DD-PBE0 on HSE06 geometries gives Al on Zr's site next to Cl on O's site in monoclinic ZrO2 (P21/c) (charge +1, spin 1/2, on the O site with 3 Zr at a mean 2.09 Å, about C1 symmetry, nucleus: O with 3 Zr at 2.06 to 2.17 Å, 2.65 Å from the atom with the most spin) (remark: this charge is never the stable one; the sign means little, as η is near 1) an eQV_zz/h at the ¹⁷O nucleus of -0.74 MHz.
r²SCAN on HSE06 geometries gives the F-Y pair (F_O–Y_Hf) in HfO2 (Pca2_1) (charge +1, spin 1/2, on the O site with 3 Hf at a mean 2.10 Å, about C1 symmetry, nucleus: O with 2 Hf at 2.12 to 2.17 Å, 1 Y at 2.36 Å and 1 O at 2.39 Å, with the most spin) (remark: the electron may be partly the host's own) an eQV_zz/h at the ¹⁷O nucleus of -9.48 MHz and a ∫(ρ↑ − ρ↓) dV over the atom's Voronoi cell of 0.579 electrons.
HSE06 predicts that the Cl-Ga pair (Cl_O–Ga_Al) in alpha-Al2O3 (R-3c) (charge 0, spin 1/2, about C1 symmetry, nucleus: O with 3 Al at 1.83 to 1.93 Å and 1 Ga at 1.98 Å, 1.98 Å from the atom with the most spin) (remark: this charge is never the stable one; the sign means little, as η is near 1) has an eQV_zz/h at the ¹⁷O nucleus of 1.63 MHz and an asymmetry parameter of the electric-field-gradient (EFG) tensor of 0.96.